- B2 CoAl (Pm-3m), +1.5% uniaxial strain along [001]: MEAM (force field) lowest optical-branch frequency at the BZ center (negative for an imaginary mode) 291.0 cm-1